DFT results

| Formula | Symmetry | Method | Remark | Energy of formation [eV per atom] |
|---|---|---|---|---|
| BaZrSe2 | P6_3/mmc, hexagonal | revTPSS | doubtful: it includes the strain energy of another functional's geometry | -1.54 |
| ScPt6In | P4/mmm, tetragonal | r2SCAN+SOC | - | -0.76 |
| SnGe7Pb4 | P3m1 | HSE06 | - | 0.26 |
| Zr2AgAl | P4/mmm, tetragonal | PET-OMAD-S (machine-learned potential) | - | -0.29 |
| In5GaSe6 | Cm, monoclinic | rVV10 | - | -0.47 |
| Y3CuNi2 | P4/mmm, tetragonal | optB86b-vdW | doubtful: it includes the strain energy of another functional's geometry | -0.36 |
| Hg2SiSe2S2 | P1, triclinic | MACE-MPA-0 (machine-learned potential) | - | -0.32 |
| BaGa2Si2 | P-3m1, trigonal | r²SCAN | - | -0.27 |